First-principles data

* bare Cu(111) surface, tetrakis(dimethylamido)hafnium adsorbed on a full inhibitor layer of benzenethiol (bound by PhSH → C6H5S* + ½ H2; 5.4 per nm²), 1.48 nm² cell: rev-vdW-DF2//r2SCAN+rVV10 (remark: not checked against measurements) molecular adsorption energy (negative if bound) -0.60 eV
* bare TiN(100) slab, bis(ethylbenzene)molybdenum adsorbed on a full inhibitor layer of 3-hexyne (bound by hexyne → C6H9* + ½ H2; 2.8 per nm²), 1.78 nm² cell: optB88-vdW//r2SCAN+rVV10 (remark: not checked against measurements; a structure isn't fully relaxed; its electronic state is in doubt) molecular adsorption energy (negative if bound) -1.03 eV
* bare Ru(0001) surface, tricarbonyl(trimethylenemethane)ruthenium adsorbed on a full inhibitor layer of methanesulfonic acid (bound by MeSO3H → CH3SO3* + ½ H2; 5.7 per nm²), 1.57 nm² cell: rev-vdW-DF2//r2SCAN+rVV10 (remark: not checked against measurements) molecular adsorption energy (negative if bound) -0.32 eV
* bare Mo(110) surface, Mo(CO)6 adsorbed on a full inhibitor layer of pivalic acid (bound by tBuCOOH → C5H9O* + O* + ½ H2; 2.6 per nm²), less one molecule per cell,, 1.54 nm² cell: optB88-vdW//r2SCAN+rVV10 (remark: not checked against measurements) molecular adsorption energy (negative if bound) -0.94 eV
* amorphous Si₃N₄ surface with 4.3 NH₂ nm⁻² and 4.3 NH nm⁻², tris(tert-butoxy)(hydroxy)silane adsorbed, 1.16 nm² cell: r2SCAN+rVV10 (remark: not checked against measurements; crowded by its periodic images; one patch of a glass that a learned potential made; the slab has a lower form) molecular adsorption energy (negative if bound) -1.44 eV
* a-SiO₂ slab with 4.1 surface OH per nm², RuO4 adsorbed on a full inhibitor layer of butylphosphonic acid (bound by BuPO3H2 + OH* → PC4H10O3* + H2O; 3.4 per nm²), 1.45 nm² cell: rev-vdW-DF2//r2SCAN+rVV10 (remark: not checked against measurements; one patch of a glass that a learned potential made; the slab has a lower form) molecular adsorption energy (negative if bound) -0.54 eV
* a-HfO₂ slab with 6.7 surface OH per nm², H2O adsorbed on a full inhibitor layer of 3-hexyne (bound by hexyne + H* → C6H11*; 2.5 per nm²), 1.19 nm² cell: optB88-vdW//r2SCAN+rVV10 (remark: r2SCAN+rVV10 missed its lab check on layers' densities and losses; one patch of a glass that a learned potential made) molecular adsorption energy (negative if bound) -0.97 eV
* amorphous WO₃ surface bearing 4.1 OH groups per square nanometer, a model of the native oxide on W metal, dichlorobis(cyclopentadienyl)hafnium adsorbed, 1.46 nm² cell: ωB97M-V//r2SCAN+rVV10 (remark: not checked against measurements; one patch of a glass that a learned potential made) molecular adsorption energy (negative if bound) -1.05 eV
* bare W(110), MoCl5 adsorbed on a full inhibitor layer of N,N-dimethylaniline (bound by PhNMe2 → C8H10N* + ½ H2; 2.0 per nm²), less one molecule per cell,, 1.48 nm² cell: rev-vdW-DF2//r2SCAN+rVV10 (remark: not checked against measurements) molecular adsorption energy (negative if bound) -6.26 eV
* monoclinic ZrO₂(1̄11), hydroxylated (4.5 bridging OH per nm²), MoO2Cl2 adsorbed on a full inhibitor layer of bis(dimethylamino)dimethylsilane (bound by SiMe2(NMe2)2 + H* → SiC4H12N* + C2H7N; 2.3 per nm²), less one molecule per cell,, 1.33 nm² cell: HSE06-D3(BJ)//r2SCAN+rVV10 (remark: not checked against measurements) molecular adsorption energy (negative if bound) -3.01 eV
* amorphous InGaZnO4 with 6.9 OH per nm², tetrakis(dimethylamido)hafnium adsorbed on a full inhibitor layer of (dimethylamino)trimethylsilane (bound by SiMe3(NMe2) + H* → SiC3H9* + C2H7N; 3.4 per nm²), less one molecule per cell,, 1.16 nm² cell: rev-vdW-DF2//r2SCAN+rVV10 (remark: not checked against measurements; one patch of a glass that a learned potential made; the slab has a lower form) molecular adsorption energy (negative if bound) -0.69 eV
* AlN(0001) with 3/4 ML NH₂ and 1/4 ML NH₃ on the top-layer Al atoms, bis(ethylbenzene)molybdenum adsorbed, 1.00 nm² cell: HSE06-D3(BJ)//r2SCAN+rVV10 (remark: not checked against measurements; a structure isn't fully relaxed; the polar slab has an unscreened field) molecular adsorption energy (negative if bound) -0.97 eV
* Co native oxide surface model: wurtzite CoO(0001), 5.7 OH/nm², all bridging, MoCl5 adsorbed on a full inhibitor layer of butanethiol (bound by BuSH + OH* → C4H9S* + H2O; 5.7 per nm²), 1.40 nm² cell: HSE06-D3(BJ)//r2SCAN+rVV10 (remark: not checked against measurements; its electronic state is in doubt) molecular adsorption energy (negative if bound) -0.32 eV
* a-Al₂O₃ slab with 7.2 surface OH per nm², trichloro(cyclopentadienyl)hafnium adsorbed, 1.11 nm² cell: ωB97M-V//r2SCAN+rVV10 (remark: not checked against measurements; includes a surface proton's move; one patch of a glass that a learned potential made; the slab has a lower form) molecular adsorption energy (negative if bound) -2.04 eV
* 2×1-reconstructed Si(100) with both atoms of each dimer terminated by one H apiece, tricarbonyl(cycloheptatriene)molybdenum adsorbed, 1.18 nm² cell: HSE06-D3(BJ)//r2SCAN+rVV10 (remark: not checked against measurements) molecular adsorption energy (negative if bound) -0.68 eV
* a-MoO₃ with 4.1 OH/nm² (Mo native oxide model), tetrakis(dimethylamido)hafnium adsorbed on a full inhibitor layer of (dimethylamino)trimethylsilane (bound by SiMe3(NMe2) + H* → SiC3H9* + C2H7N; 2.7 per nm²), 1.46 nm² cell: optB88-vdW//r2SCAN+rVV10 (remark: not checked against measurements; one patch of a glass that a learned potential made) molecular adsorption energy (negative if bound) -1.08 eV
* a-Ta₂O₅ (4.7 OH nm⁻²) with coadsorbed MoCl₄* + Cl* from MoCl₅ (one surface O abstracted by Mo in the relaxed structure), H2 adsorbed, 1.27 nm² cell: r2SCAN+rVV10 (remark: not checked against measurements; one patch of a glass that a learned potential made; the precursor's own reaction is doubtful; the reference surface relaxed to a lower form; the slab has a lower form) molecular adsorption energy (negative if bound) -0.10 eV
* amorphous TiO₂ with 4.1 OH per nm², carrying the product of O-H* + MoOF₄ → O-MoOF₃* + HF, H2 adsorbed, 1.46 nm² cell: HSE06-D3(BJ)//r2SCAN+rVV10 (remark: not checked against measurements; one patch of a glass that a learned potential made; the reference surface relaxed to a lower form) molecular adsorption energy (negative if bound) -0.15 eV
* OH-terminated hexagonal La₂O₃(0001) at a coverage of 10.0 OH nm⁻², aniline adsorbed, 1.20 nm² cell: optB88-vdW//r2SCAN+rVV10 (remark: not checked against measurements; includes a rearrangement of the surface; the slab has a lower form; the surface has many forms, and lower ones may exist) molecular adsorption energy (negative if bound) -1.11 eV